Relaxed structures from a DFT study of MoO2Cl2 adsorbed on GaAs(110), with one OH on each top Ga and one H on each top As

They can include metastable forms and reference structures, such as a clean host or a free molecule. Learned potentials proposed many of the starting structures, and made any amorphous part.

A slab (As30Cl2Ga30H24MoO14), relaxed in r2SCAN+rVV10 with the first 42 atoms held:
101
Lattice="11.9803 0 0 0 11.2952 0 0 0 33" pbc="T T F"
H 0.693 4.458 5.005
H 4.683 4.457 5.003
H 8.671 4.458 5
H 0.688 10.106 5.002
H 4.677 10.106 5
H 8.676 10.107 5.001
O 3.862 4.509 5.504
O 7.853 4.507 5.505
O 11.853 4.505 5.507
O 3.858 10.156 5.505
O 7.857 10.155 5.505
O 11.848 10.156 5.504
H 2.028 2.266 5.864
H 6.022 2.264 5.863
H 10.014 2.266 5.864
H 2.027 7.912 5.863
H 6.022 7.912 5.863
H 10.016 7.911 5.863
Ga 0.007 5.607 6.942
Ga 4 5.609 6.94
Ga 7.993 5.608 6.941
Ga 0.006 11.257 6.94
Ga 3.999 11.257 6.94
Ga 7.994 11.256 6.94
As 2.003 1.36 7.065
As 5.997 1.359 7.064
As 9.991 1.36 7.066
As 2.004 7.007 7.065
As 5.997 7.007 7.065
As 9.991 7.006 7.065
Ga 1.995 2.848 9.015
Ga 5.989 2.847 9.014
Ga 9.982 2.848 9.015
As 0 4.254 8.992
As 3.993 4.253 8.988
As 7.986 4.253 8.988
Ga 1.995 8.495 9.015
Ga 5.989 8.495 9.014
Ga 9.983 8.493 9.014
As -0.001 9.901 8.988
As 3.993 9.901 8.988
As 7.987 9.9 8.988
Ga 0.004 0.005 10.988
Ga 7.983 0.004 10.99
As 2.002 1.415 11.007
As 5.986 1.421 10.986
As 9.983 1.41 10.99
Ga 0.004 5.631 11.01
Ga 3.974 5.655 10.993
Ga 8 5.67 10.973
As 1.987 7.071 10.993
As 5.986 7.059 10.992
As 9.997 7.071 10.995
Ga 3.994 11.291 11.001
Ga 5.983 2.939 12.896
Ga 2.008 2.794 13.031
Ga 9.97 2.825 12.977
As 0.003 4.21 13.011
As 3.958 4.275 13.007
As 8.01 4.274 12.958
Ga 1.974 8.49 12.98
Ga 6.006 8.455 12.995
Ga 9.993 8.505 12.975
As 0.001 9.918 12.994
As 4.005 9.867 13.006
As 7.981 9.898 12.993
As 6.019 1.506 14.835
As 9.985 1.351 14.947
As 1.978 7.002 14.915
As 6.023 6.952 14.937
As 9.996 7.024 14.914
Ga 4.119 0.008 14.98
Ga 7.945 0.02 14.985
As 2.023 1.27 15.008
Ga 8.04 5.576 15.03
Ga 11.97 5.595 15.034
Ga 3.986 5.613 15.074
Ga 11.952 11.201 15.09
H 9.971 2.27 16.136
H 5.989 2.372 16.063
H 1.904 7.925 16.099
H 6.083 7.855 16.133
H 10.03 7.929 16.115
H 2.084 2.194 16.194
O 7.444 10.172 16.34
O 3.847 4.397 16.411
O 8.078 4.386 16.394
O 4.74 10.228 16.419
O 11.803 4.486 16.46
O 11.65 10.065 16.452
H 5.74 10.233 16.471
H 0.608 4.473 17.016
H 8.855 4.504 16.951
H 0.478 9.932 16.966
H 7.791 10.374 17.215
H 4.138 4.755 17.256
O 2.376 10.023 17.308
O 4.003 7.802 17.632
Mo 3.764 9.409 18.098
Cl 5.626 10.423 19.118
Cl 2.849 9.146 20.178

A slab (As30Cl2Ga30H24MoO14), relaxed in r2SCAN+rVV10 with the first 42 atoms held:
101
Lattice="11.9803 0 0 0 11.2952 0 0 0 33" pbc="T T F"
H 0.693 4.458 5.005
H 4.683 4.457 5.003
H 8.671 4.458 5
H 0.688 10.106 5.002
H 4.677 10.106 5
H 8.676 10.107 5.001
O 3.862 4.509 5.504
O 7.853 4.507 5.505
O 11.853 4.505 5.507
O 3.858 10.156 5.505
O 7.857 10.155 5.505
O 11.848 10.156 5.504
H 2.028 2.266 5.864
H 6.022 2.264 5.863
H 10.014 2.266 5.864
H 2.027 7.912 5.863
H 6.022 7.912 5.863
H 10.016 7.911 5.863
Ga 0.007 5.607 6.942
Ga 4 5.609 6.94
Ga 7.993 5.608 6.941
Ga 0.006 11.257 6.94
Ga 3.999 11.257 6.94
Ga 7.994 11.256 6.94
As 2.003 1.36 7.065
As 5.997 1.359 7.064
As 9.991 1.36 7.066
As 2.004 7.007 7.065
As 5.997 7.007 7.065
As 9.991 7.006 7.065
Ga 1.995 2.848 9.015
Ga 5.989 2.847 9.014
Ga 9.982 2.848 9.015
As 0 4.254 8.992
As 3.993 4.253 8.988
As 7.986 4.253 8.988
Ga 1.995 8.495 9.015
Ga 5.989 8.495 9.014
Ga 9.983 8.493 9.014
As -0.001 9.901 8.988
As 3.993 9.901 8.988
As 7.987 9.9 8.988
Ga 3.996 0.007 10.99
Ga 11.972 0.006 10.985
As 1.994 1.413 11.003
As 5.994 1.416 10.98
As 9.979 1.417 11
Ga 0 5.631 11.012
Ga 3.977 5.661 10.985
Ga 8.002 5.67 10.974
As 1.986 7.073 10.994
As 5.987 7.061 10.998
As 9.997 7.069 10.997
Ga 7.989 11.287 10.998
Ga 5.99 2.94 12.881
Ga 1.994 2.814 13.009
Ga 9.98 2.819 13.004
As -0.001 4.233 13.026
As 3.962 4.271 12.985
As 8.014 4.272 12.961
Ga 5.991 8.45 13.011
Ga 1.982 8.523 12.961
Ga 9.994 8.466 13.004
As 4.011 9.889 12.994
As 7.984 9.87 13
As 11.964 9.91 12.983
As 6.028 1.502 14.812
Ga 4.089 0.058 14.945
As 1.99 7.063 14.901
As 2.003 1.307 14.976
As 9.984 1.32 14.97
Ga 8.004 5.561 15.033
As 5.979 6.94 14.965
As 9.999 6.976 14.963
Ga 7.931 11.286 14.988
Ga 0.044 5.601 15.078
Ga 3.928 5.602 15.055
Ga 11.979 11.186 15.073
H 6.048 2.361 16.044
H 10.01 7.903 16.149
H 1.994 7.959 16.11
H 2.057 2.214 16.173
H 9.963 2.243 16.158
H 5.999 7.835 16.174
O 7.954 4.289 16.327
O 7.369 10.136 16.308
O 11.843 9.963 16.388
O 0.136 4.487 16.494
O 3.469 4.552 16.461
H 5.529 10.168 16.468
O 4.548 10.299 16.455
H 1.041 4.457 16.833
H 4.168 4.018 16.855
H 0.553 10.096 17.052
H 8.328 4.573 17.167
H 7.711 10.286 17.196
O 2.309 10.649 17.743
O 4.256 1.31 17.864
Mo 3.845 11.04 18.359
Cl 5.532 9.545 19.011
Cl 3.326 0.086 20.553

A slab (As30Cl2Ga30H24MoO14), relaxed in r2SCAN+rVV10 with the first 42 atoms held:
101
Lattice="11.9803 0 0 0 11.2952 0 0 0 33" pbc="T T F"
H 0.693 4.458 5.005
H 4.683 4.457 5.003
H 8.671 4.458 5
H 0.688 10.106 5.002
H 4.677 10.106 5
H 8.676 10.107 5.001
O 3.862 4.509 5.504
O 7.853 4.507 5.505
O 11.853 4.505 5.507
O 3.858 10.156 5.505
O 7.857 10.155 5.505
O 11.848 10.156 5.504
H 2.028 2.266 5.864
H 6.022 2.264 5.863
H 10.014 2.266 5.864
H 2.027 7.912 5.863
H 6.022 7.912 5.863
H 10.016 7.911 5.863
Ga 0.007 5.607 6.942
Ga 4 5.609 6.94
Ga 7.993 5.608 6.941
Ga 0.006 11.257 6.94
Ga 3.999 11.257 6.94
Ga 7.994 11.256 6.94
As 2.003 1.36 7.065
As 5.997 1.359 7.064
As 9.991 1.36 7.066
As 2.004 7.007 7.065
As 5.997 7.007 7.065
As 9.991 7.006 7.065
Ga 1.995 2.848 9.015
Ga 5.989 2.847 9.014
Ga 9.982 2.848 9.015
As 0 4.254 8.992
As 3.993 4.253 8.988
As 7.986 4.253 8.988
Ga 1.995 8.495 9.015
Ga 5.989 8.495 9.014
Ga 9.983 8.493 9.014
As -0.001 9.901 8.988
As 3.993 9.901 8.988
As 7.987 9.9 8.988
Ga 0.001 0.001 10.989
Ga 7.988 0 10.993
As 1.998 1.409 11
As 5.99 1.415 10.981
As 9.984 1.413 10.994
Ga 0.006 5.634 11.011
Ga 3.972 5.658 10.986
Ga 7.995 5.672 10.973
As 1.988 7.077 11.001
As 5.982 7.064 10.994
As 9.995 7.068 10.992
Ga 3.994 11.29 11.001
Ga 5.987 2.927 12.891
Ga 1.99 2.784 13.02
Ga 9.967 2.837 12.978
As 0.004 4.222 13.019
As 3.953 4.251 12.977
As 8.003 4.281 12.962
Ga 1.99 8.497 12.994
Ga 5.997 8.47 12.993
Ga 9.991 8.5 12.971
As 0.001 9.908 12.993
As 4.006 9.892 13.021
As 7.984 9.898 13.001
As 6.007 1.512 14.84
As 9.964 1.358 14.941
As 2.01 6.998 14.933
As 6.008 6.954 14.928
As 10.001 7.015 14.913
Ga 4.099 0.038 15.009
Ga 7.92 0.028 15.001
As 1.991 1.274 15.005
Ga 4 5.57 15.035
Ga 8.028 5.584 15.037
Ga 0.007 5.602 15.052
Ga 11.922 11.201 15.079
H 9.975 2.268 16.137
H 6.015 2.386 16.059
H 5.997 7.84 16.141
H 2.007 7.901 16.14
H 10.043 7.926 16.11
H 2.035 2.215 16.178
O 3.837 4.349 16.366
O 8.011 4.419 16.421
O 11.553 10.057 16.422
O 4.576 10.218 16.448
O 7.365 10.286 16.409
O 11.805 4.503 16.483
H 5.561 10.168 16.508
H 0.628 4.435 17.009
H 8.813 4.478 16.952
H 0.328 9.913 17.008
H 8.046 9.946 16.997
H 4.316 4.578 17.169
O 2.106 9.853 17.65
Cl 4.042 1.152 18.294
Mo 3.574 10.187 18.428
Cl 4.92 8.31 18.597
O 3.197 10.218 20.066

A slab (As30Cl2Ga30H24MoO14), relaxed in r2SCAN+rVV10 with the first 42 atoms held:
101
Lattice="11.9803 0 0 0 11.2952 0 0 0 33" pbc="T T F"
H 0.693 4.458 5.005
H 4.683 4.457 5.003
H 8.671 4.458 5
H 0.688 10.106 5.002
H 4.677 10.106 5
H 8.676 10.107 5.001
O 3.862 4.509 5.504
O 7.853 4.507 5.505
O 11.853 4.505 5.507
O 3.858 10.156 5.505
O 7.857 10.155 5.505
O 11.848 10.156 5.504
H 2.028 2.266 5.864
H 6.022 2.264 5.863
H 10.014 2.266 5.864
H 2.027 7.912 5.863
H 6.022 7.912 5.863
H 10.016 7.911 5.863
Ga 0.007 5.607 6.942
Ga 4 5.609 6.94
Ga 7.993 5.608 6.941
Ga 0.006 11.257 6.94
Ga 3.999 11.257 6.94
Ga 7.994 11.256 6.94
As 2.003 1.36 7.065
As 5.997 1.359 7.064
As 9.991 1.36 7.066
As 2.004 7.007 7.065
As 5.997 7.007 7.065
As 9.991 7.006 7.065
Ga 1.995 2.848 9.015
Ga 5.989 2.847 9.014
Ga 9.982 2.848 9.015
As 0 4.254 8.992
As 3.993 4.253 8.988
As 7.986 4.253 8.988
Ga 1.995 8.495 9.015
Ga 5.989 8.495 9.014
Ga 9.983 8.493 9.014
As -0.001 9.901 8.988
As 3.993 9.901 8.988
As 7.987 9.9 8.988
Ga 0.001 0.008 10.995
Ga 3.997 0.002 10.995
Ga 7.983 0.005 10.987
As 1.997 1.422 10.986
As 5.989 1.414 10.991
As 9.984 1.418 11.012
Ga 7.983 5.621 11.017
Ga 4.009 5.67 10.973
Ga 11.965 5.652 10.998
As 1.994 7.062 10.998
As 6.004 7.07 11
As 9.973 7.056 10.964
Ga 1.985 2.939 12.897
Ga 9.968 8.498 12.915
Ga 5.979 2.807 12.995
Ga 9.978 2.796 13.04
As 7.979 4.21 13.032
As 4.017 4.262 12.953
As 11.939 4.277 13.02
Ga 2.02 8.488 12.985
Ga 6.008 8.472 13.006
As 0.01 9.884 12.999
As 4.011 9.897 13.005
As 7.983 9.908 12.983
As 2.025 1.497 14.83
As 9.948 7.033 14.833
As 2.027 6.993 14.924
Ga 0.106 0.039 14.966
Ga 3.947 0.023 15.001
As 6.002 1.335 14.974
As 9.983 1.275 15.029
Ga 4.008 5.554 15.016
Ga 11.962 5.69 15.046
As 6.001 6.976 14.951
Ga 8.01 5.574 15.074
Ga 7.969 11.156 15.096
H 9.887 8.033 15.941
H 5.98 2.278 16.147
H 2.01 2.363 16.056
H 2.046 7.868 16.144
H 6.026 7.897 16.14
H 10.003 2.207 16.21
O 3.978 4.253 16.275
O 7.705 9.881 16.33
O 3.375 10.273 16.413
O 8.156 4.432 16.455
O 0.663 10.339 16.508
H 1.655 10.293 16.594
Cl 11.97 4.391 16.795
H 0.233 9.463 16.946
H 8.242 9.903 17.143
H 3.998 10.148 17.135
H 3.888 4.573 17.177
H 8.578 4.883 17.201
O 11.749 8.309 17.549
O 9.49 6.691 18.115
O 9.365 9.439 18.527
Mo 10.376 8.059 18.642
Cl 11.086 7.774 20.784

A slab (As30Cl2Ga30H24MoO14), relaxed in r2SCAN+rVV10 with the first 42 atoms held:
101
Lattice="11.9803 0 0 0 11.2952 0 0 0 33" pbc="T T F"
H 0.693 4.458 5.005
H 4.683 4.457 5.003
H 8.671 4.458 5
H 0.688 10.106 5.002
H 4.677 10.106 5
H 8.676 10.107 5.001
O 3.862 4.509 5.504
O 7.853 4.507 5.505
O 11.853 4.505 5.507
O 3.858 10.156 5.505
O 7.857 10.155 5.505
O 11.848 10.156 5.504
H 2.028 2.266 5.864
H 6.022 2.264 5.863
H 10.014 2.266 5.864
H 2.027 7.912 5.863
H 6.022 7.912 5.863
H 10.016 7.911 5.863
Ga 0.007 5.607 6.942
Ga 4 5.609 6.94
Ga 7.993 5.608 6.941
Ga 0.006 11.257 6.94
Ga 3.999 11.257 6.94
Ga 7.994 11.256 6.94
As 2.003 1.36 7.065
As 5.997 1.359 7.064
As 9.991 1.36 7.066
As 2.004 7.007 7.065
As 5.997 7.007 7.065
As 9.991 7.006 7.065
Ga 1.995 2.848 9.015
Ga 5.989 2.847 9.014
Ga 9.982 2.848 9.015
As 0 4.254 8.992
As 3.993 4.253 8.988
As 7.986 4.253 8.988
Ga 1.995 8.495 9.015
Ga 5.989 8.495 9.014
Ga 9.983 8.493 9.014
As -0.001 9.901 8.988
As 3.993 9.901 8.988
As 7.987 9.9 8.988
Ga 0.004 0.003 10.995
As 2.005 1.405 10.998
As 5.99 1.409 10.999
As 9.976 1.401 10.973
Ga 3.994 5.634 11.012
Ga 0.014 5.685 10.959
Ga 7.967 5.671 10.98
As 2.011 7.081 10.996
As 5.976 7.079 11.006
As 9.979 7.072 10.992
Ga 3.999 11.284 11
Ga 7.978 11.281 11.002
Ga 9.981 2.934 12.858
As 0.02 4.266 12.912
Ga 1.986 2.825 12.987
Ga 6 2.831 12.985
As 3.992 4.224 13.021
As 7.966 4.275 12.97
Ga 5.993 8.448 13.041
Ga 2.001 8.479 13.005
Ga 9.98 8.472 12.997
As 4.003 9.883 13.014
As 7.984 9.887 13.024
As 11.976 9.892 13.011
As 9.964 1.539 14.82
Ga 11.877 0.082 14.949
As 1.983 6.985 14.922
As 10.024 6.969 14.917
Ga 8.065 0.038 15.002
As 1.978 1.348 14.98
As 6.004 1.359 14.973
Ga 0.026 5.516 14.998
As 6.001 6.917 14.968
Ga 3.994 11.265 15.028
Ga 3.948 5.56 15.085
Ga 8.047 5.558 15.06
H 10 2.425 16.031
H 1.948 7.886 16.124
H 10.004 7.86 16.124
H 1.985 2.278 16.158
H 5.987 2.283 16.162
O 0.055 4.131 16.154
H 5.999 7.83 16.165
O 3.812 4.383 16.445
O 8.153 4.354 16.4
O 8.634 10.288 16.418
O 11.313 10.423 16.519
H 10.318 10.348 16.593
Cl 4.037 9.975 16.793
H 0.403 4.434 17.007
H 11.753 9.595 16.979
H 3.237 4.727 17.142
H 8.722 4.676 17.111
H 8.053 10.235 17.182
O 0.291 8.456 17.671
O 1.332 5.859 18.026
O 10.572 6.264 18.143
Mo 0.103 6.95 18.557
Cl 0.232 7.297 20.801
